DFT results

With scalar-relativistic r2SCAN, we obtain for the isolated neutral Ga–Br diatomic system (most stable electronic state found, E = 0 for the dissociated atoms) (remark: not checked against measurements) a two-body interaction energy at 2 Å separation of -3.421 eV. Calculations on the surface step CH<sub>2</sub>CCC* + O* → CHCCC* + OH* on the (0001) face of ruthenium with optB88-vdW//rev-vdW-DF2 (remark: the same calculation in rev-vdW-DF2 missed its lab check) yield an E<sub>TS</sub> − E<sub>IS</sub>, with the reactants adsorbed separately as the initial state of 1.82 eV. With GGA-PBEsol, we obtain for sub-stoichiometric tetragonal Hf<sub>0.5</sub>Zr<sub>0.5</sub>O<sub>2</sub> (P42/nmc) with 3.12% uncompensated vacancies on O sites (polar-phase (111) in-plane lattice, ε<sub>∥</sub> = +2%, this phase in its lowest-energy epitaxial orientation, single quasirandom Hf<sub>16</sub>Zr<sub>16</sub>O<sub>62</sub> supercell) (remark: not checked against measurements; the tetragonal cell is distorted, and is tetragonal only on average; the atoms moved further after the cell was relaxed, which leaves some stress) a shortest cell edge in the pseudocubic setting of 5.078 Å, a b<sub>pc</sub> (a<sub>pc</sub> ≤ b<sub>pc</sub> ≤ c<sub>pc</sub>) of 5.089 Å and a maximum pseudocubic lattice parameter of 5.203 Å. With one-shot HSE06 on r2SCAN+rVV10 orbitals and geometries, we obtain for an unsupported 6-cation-layer Hf<sub>0.5</sub>Zr<sub>0.5</sub>O<sub>2</sub> (010) slab cleaved from the centrosymmetric orthorhombic Pbcn phase (cations ordered in alternating Hf and Zr planes, 1 H<sub>2</sub>O added to each face of the 26 Å² surface cell, Miller indices for a 4.9 × 5.7 × 5.2 Å cell) (remark: not checked against measurements; it may have no barrier to the lower form; sensitive to the arrangement of H; only metastable; the k-mesh can miss a band edge) an ionization energy of the surface with the higher vacuum level of 8.32 eV, an ionisation energy I measured to the lower of the slab's two vacuum levels of 7.92 eV, a higher-vacuum-level-side electron affinity of 2.33 eV, a lower-vacuum-level-side electron affinity of 1.94 eV and a calculated energy gap (counting any surface states) of 5.98 eV.